crystal & space group & method & result \\
\hline
FrVCl$_3$ (francium vanadium chloride) & No. 194 & r²SCAN+U+rVV10 & average volume per atom 27.7 Å³/atom \\
La$_2$Pt$_4$GeP$_3$ & No. 115 & DFT (r2SCAN) & N(E$_F$) 0.35 per eV per atom \\
intermetallic Pd$_5$Ag$_2$Au$_4$ & No. 2 & DFT (r2SCAN) & Pd 4d partial density of states at the Fermi level per eV per Pd atom 0.44; Ag 4d partial density of states at the Fermi level per eV per Ag atom 0.037; Au 5d partial density of states at the Fermi level per eV per Au atom 0.090 \\
intermetallic LiMoOsAl & No. 216 & hybrid DFT (HSE06) & calculated E$_g$ (with SOC) 0.00 eV \\